DFT results

crystal & symmetry & case & theory & result & measured \\
\hline
Nb2O7Pb2 & Fd-3m & - & DFT-PBE & unit cell dimension a 10.81 angstrom; mass density 7.499 g/cm³; mean nearest-neighbour (NN) spacing 2.104 angstrom; shortest bond length from Nb to its first coordination sphere 2.015 angstrom; maximum distance from Nb to its first-shell neighbors 2.015 angstrom & a = 10.508 Å (cubic pyrochlore) \\
rutile germanium oxide & - & under 8 GPa & PBE+D3(BJ) & unit cell dimension a 4.389 angstrom; cell length c 2.884 angstrom; mass density 6.253 g/cm³; mean nearest-neighbour (NN) spacing 1.882 angstrom; average nearest-neighbor distance at the 6-coordinate Ge site 1.886 angstrom & GeO2 (rutile, P42/mnm) at ambient pressure: a = 4.39, c = 2.86 Å, density = 6.28 g/cm³ (298 K) \\
NbOTe & Pmn21 & under 10 GPa & DFT-PBEsol & unit cell dimension a 3.471 angstrom; unit-cell parameter b 5.173 angstrom; cell length c 5.474 angstrom; mass density 7.990 g/cm³; mean nearest-neighbour (NN) spacing 2.250 angstrom; shortest bond length from O to its first coordination sphere 2.009 angstrom & - \\
ordered Hf0.5Zr0.5O2 & Pc & -1% equibiaxial strain in (010) & DFT-PBEsol & unit cell dimension a 4.977 angstrom; unit-cell parameter b 5.268 angstrom; cell length c 4.997 angstrom; mass density 8.460 g/cm³; mean nearest-neighbour (NN) spacing 2.052 angstrom; shortest bond length from Hf to its first coordination sphere 2.016 angstrom & - \\